At the hybrid DFT (HSE06) level, Rb₂Ce₂MnSe₆ (space group No. 12) shows a calculated band gap of 1.41 eV.
According to r2SCAN+rVV10, Ba₃Sr₂Ir (space group No. 15) has a calculated band gap of 0.00 eV.
At the hybrid DFT (HSE06) level, Co4Ta2O9 (space group P-3c1) shows a calculated band gap of 3.91 eV.
At the DFT (r2SCAN) level, BaSrIr2 (space group Amm2) shows a calculated band gap of 0.00 eV.